formula, symmetry, system, method, remark, result
HfPdZn2, F-43m, -, PBEsol, -, heat of formation -0.4 eV atom⁻¹
potassium tetrafluorozincate, I4/mmm, "neutral O in an interstitial position (O_i), 35-atom supercell", r2SCANh, -, calculated largest energy gap near the Fermi level 5.303 eV; calculated occupied-unoccupied gap 5.303 eV
NbCu2, P6_3/mmc, "neutral Cu vacancy defect (Vac_Cu) (site 2 of 2), 36-atom supercell", LDA, -, density of electronic states g(E) within roughly 0.4 eV on either side of the Fermi level 1.124 states/eV per atom
Li2PbGeS3Se, Cm, "(010) surface, 13.8 Å film", SevenNet-0 (machine-learned potential), -, surface energy γ 0.3 J/m2
TaW3S5Se3, Pm, "vanadium at the W position (next to 2 S and 4 Se), 1 out of 6", r2SCAN+D3(BJ), -, density of electronic states g(E) within roughly 0.4 eV on either side of the Fermi level 0.261 states/eV per atom
Cu3Sn (0001) surface, P6_3/mmc, 4.2 Å slab, PBEsol, -, E_vac − E_F 4.5 eV
arsenic trioxide, C2, "ultrathin sheet, 3-layer-thick film", BEEF-vdW, -, IP 6.1 eV
CuI2Br (110) surface, P2_1/m, 11.2 Å slab, PBEsol, "doubtful: a missing or small moment may come from starting with too little spin, or none", E_vac − E_F 6.0 eV
In3Al2N3P2, Cm, "Zn at the In position (Zn_In) (site 2 of 3), 1 out of 9", r2SCAN+SOC, doubtful: it includes the strain energy of another functional's geometry, substitutional energy 0.2 eV
BaMg2AuSi, I4mm, -, PET-OMat-S (machine-learned potential), without LO-TO splitting, top zone-centre optical mode 251 1/cm
ordered Sr0.5Ca2.5Mg2, P4/mmm, -, SevenNet-l3i5 (machine-learned potential), -, stiffness matrix element C44 13.68 GPa; ν_VRH 0.317; polycrystalline longitudinal elastic wave velocity v_l 4.168 km s⁻¹; transverse sound velocity v_t of the polycrystalline aggregate 2.157 km s⁻¹; elastic-constant Debye temperature T_D 220.6 K
In2Ga4N5As, P3, "neutral In self-interstitial (In_i), 36-atom supercell", r²SCAN, -, max. displacement of host atoms 0.812 Å